Simulation summary

Formula  Space group  Case  Theory  Remark  Result
Pt2Au3  R-3m  -  SCAN  -  DOS within ~0.2 eV of E_F 0.444 states/eV per atom
InZnAgPd  F-43m, #216  -  optB88-vdW  -  DOS within ~0.2 eV of E_F 0.298 states/eV per atom; average Fermi velocity 12.00 10⁵ m/s
BiInAu3  P3m1, #156  -  OFR2  -  DOS within ~0.2 eV of E_F 0.337 states/eV per atom
Pd2Co5  C2/m, #12  -  N12  -  DOS within ~0.2 eV of E_F 1.029 states/eV per atom; electron spin polarization in an energy window around E_F -74.16 %; largest local magnetic moment (spin contribution) 1.692 Bohr magnetons
Fe3As  Pm-3n, #223  -  HSE06  -  DOS within ~0.2 eV of E_F 0.250 states/eV per atom; electron spin polarization in an energy window around E_F -39.50 %; largest local magnetic moment (spin contribution) 3.063 Bohr magnetons
Cu4In2Sn  R-3m  -  r2SCAN  -  DOS within ~0.2 eV of E_F 0.301 states/eV per atom
delta-Ni2Al3  -  +1.5% shear, axes [1-100] and [0001]  rSCAN  -  DOS within ~0.2 eV of E_F 0.241 states/eV per atom
Cu2Ni7  P-62m, #189  -  WC  -  DOS within ~0.2 eV of E_F 1.622 states/eV per atom; electron spin polarization in an energy window around E_F -74.76 %; largest local magnetic moment (spin contribution) 0.667 Bohr magnetons
Ta5MoSi4  P4/m  -  r2SCAN  -  DOS within ~0.2 eV of E_F 0.525 states/eV per atom
TaV2C2  P63/mmc  -  LDA  -  DOS within ~0.2 eV of E_F 0.775 states/eV per atom
NbMn2Te4  C2/m, #12  -  r2SCAN  -  DOS within ~0.2 eV of E_F 0.388 states/eV per atom; electron spin polarization in an energy window around E_F 56.34 %; largest local magnetic moment (spin contribution) 4.164 Bohr magnetons
PdPtNi4B2  Amm2  +0.8% biaxial strain in the (001) plane  HSE06  doubtful: it relaxed to a cell whose proportions differ from the given one's by over 8%  DOS within ~0.2 eV of E_F 0.328 states/eV per atom; E(ε) − E(0) 1.200 meV atom⁻¹; mean in-plane stress (negative in compression) 2.144 GPa